DFT results

Calculations on β-Ga₂O₃:As (C2/m) with [As] = 3.2×10²¹ cm⁻³ (8.33% of the Ga sites) (neutral periodic dopants (6 O neighbours), undoped r2SCAN lattice, m site symmetry) with r2SCAN (remark: not checked against measurements) yield a strain along the a axis on full cell relaxation of 1.438 %, a Δb/b₀ on relaxing the cell of 0.859 %, a strain along a×b on full cell relaxation of 0.507 %, a (Δa/a)/N_dopant of 2.95 Å³ and a theoretical band gap change due to dopant-induced lattice strain alone of -0.217 eV.